AlN(10-10) fully covered with Al–NH2 and N–H groups (one adsorbate per top-layer Al or N), band of the symmetric N-C stretch of CH3 bonded to N (mixed with the rock of CH3 bonded to N; 3 modes per cell) at the reacting site after the step N-H* + Hf(NMe2)4 → N-Hf(NMe2)3* + HNMe2, 0.9 nm² surface cell; r²SCAN+rVV10 (remark: noisy force constants; the product may have lower forms); Cartesian force constant between the bond's two atoms (along the bond) 20.1 eV/Å²; share of the named motion in the band 48 %
a-SiO2 surface at a coverage of 4.1 OH/nm², band of the symmetric C-H stretch of CH3 bonded to N (2 modes per cell) at the reacting site after the step O-H* + SiMe3(NMe2) → O-SiMe2(NMe2)* + CH4, 1.5 nm² surface cell; r²SCAN+rVV10 (remark: one small patch, and a learned potential made the glass; noisy force constants; the product may have lower forms); Cartesian force constant between the bond's two atoms (along the bond) 28.7 eV/Å²